We ran r2SCAN meta-GGA on BaH2 (Pnma) and found that its highest polar LO phonon frequency is 1027 cm-1.
We ran r2SCAN meta-GGA on Ba2ZrTiS6 (R-3m) (remark: has imaginary modes; may be too low, without LO-TO splitting) and found that its maximum phonon frequency is 461 cm-1.
We ran r²SCAN + spin-orbit coupling on Ag4TiSe4 (I-42m) (remark: The undoped crystal's own electrons and holes change the coefficient by 10 μV/K or more up to 10¹⁸ per cm³ at 900 K, and the second set's often at heavier doping and lower temperature too. Those values hang on the gap, and on giving electrons and holes the same relaxation time. r2SCAN usually makes a gap too narrow. HSE06 gives these bands a gap of 1.92 eV) and found that its number density of carriers of each sign without doping at 600 K is 1.1e+15 cm⁻³ and its number density of carriers of each sign without doping at 900 K is 1.5e+17 cm⁻³.
We ran r2SCAN meta-GGA on KCuF5 (Immm) (remark: has imaginary modes; without LO-TO splitting) and found that its highest phonon wavenumber at q = 0 (without LO–TO splitting) is 664 cm-1.
We ran HSE06 + spin-orbit coupling on p-type transport in SrCaZnSb2 (Cmc2_1) and found that its Seebeck coefficient (1e+18 cm⁻³ doping, 600 K) is 354 μV K⁻¹, its Seebeck coefficient (1e+19 cm⁻³ doping, 600 K) is 254 μV K⁻¹ and its Seebeck coefficient (1e+20 cm⁻³ doping, 600 K) is 114 μV K⁻¹.
When Rb2Na4Co2O5 (P42/mnm) is calculated with r²SCAN+U, the maximum phonon frequency is 698 cm-1, the highest zone-center longitudinal optical phonon frequency is 696 cm-1, the phonon band centre is 230 cm-1, the Debye temperature from the first moment of the phonon density of states is 442 K, the widest phononic band gap is 191 cm-1 and the ZPE is 42.8 meV per atom.
We ran HSE06 + spin-orbit coupling on conduction electrons in V2Te2O9 (Fdd2) (remark: The electrons are so heavy that they may hop rather than move in bands, which the calculation assumes) and found that its Seebeck coefficient (1e+18 cm⁻³ doping, 300 K) is -729 μV K⁻¹, its Seebeck coefficient (1e+19 cm⁻³ doping, 300 K) is -531 μV K⁻¹, its Seebeck coefficient (1e+20 cm⁻³ doping, 300 K) is -332 μV K⁻¹ and its Seebeck coefficient (1e+21 cm⁻³ doping, 300 K) is -134 μV K⁻¹.
We ran r2SCAN meta-GGA on monoclinic AgSbS2 (C2/c) (300 K) and found that its phonon frequency below which 50% of the heat is carried for a grain size of 100 nm is 26 cm-1 and its phonon frequency below which 90% of the heat is carried for a grain size of 100 nm is 103 cm-1.
We ran r²SCAN and r²SCAN+rVV10 on LaInGeS4 (P2_1) (remark: signs depend on the cell's orientation) and found that its Pockels coefficient r41 is -0.32 pm/V and its Pockels coefficient r63 is 0.12 pm/V.
When conduction electrons in Ba2Bi2S5 (C2/m) is calculated with HSE06 + spin-orbit coupling, the maximum power factor per unit relaxation time (PF/τ) at room temperature is 13 ×10¹⁰ W/(m K² s), the maximum power factor per unit relaxation time (PF/τ) at 600 K is 27 ×10¹⁰ W/(m K² s) and the maximum power factor per unit relaxation time (PF/τ) at 900 K is 38 ×10¹⁰ W/(m K² s).
When CaVO2 (R-3m) is calculated with r²SCAN+U, the root-mean-square displacement of Ca along one axis at 298 K is 0.065 angstrom, the root-mean-square displacement of V along one axis at 298 K is 0.061 angstrom and the root-mean-square displacement of O along one axis at 298 K is 0.069 angstrom.
We ran r²SCAN+rVV10 on ZrS2 (R-3m) (300 K) and found that its cubic anharmonic force as a percentage of the harmonic force at classical thermal displacements is 17, its percentage share of four-phonon interactions in the scattering of heat-conducting phonons is 9 and its percentage of κ_lat carried by phonon coherences is 1.
When ZnAlF5·2H2O (Imma) is calculated with r2SCAN meta-GGA, the nearest-neighbour O–H distance is 0.97 angstrom, the nearest-neighbour H–F distance is 1.77 angstrom, the nearest-neighbour Al–F distance is 1.80 angstrom and the nearest-neighbour Zn–O distance is 2.02 angstrom.
We ran r2SCAN meta-GGA on ZnGa2Se4 (P-42m) and found that its root-mean-square displacement of Zn along one axis at 298 K is 0.111 angstrom, its root-mean-square displacement of Ga along one axis at 298 K is 0.100 angstrom and its root-mean-square displacement of Se along one axis at 298 K is 0.099 angstrom.
We ran r2SCAN meta-GGA on YCuO3 (Pbcm) and found that its u_rms(Y) along a at 298 K is 0.064 angstrom, its root mean square displacement (RMSD) of Y along the crystallographic b axis at 298 K is 0.070 angstrom, its rms thermal displacement of Y atoms parallel to c at 298 K is 0.062 angstrom, its u_rms(Cu) along a at 298 K is 0.074 angstrom, its root mean square displacement (RMSD) of Cu along the crystallographic b axis at 298 K is 0.061 angstrom and its rms thermal displacement of Cu atoms parallel to c at 298 K is 0.056 angstrom.
When Ti2NiRuSb2 (I-42d) is calculated with r2SCAN meta-GGA, the ⟨ħω_LO⟩ is 36 meV.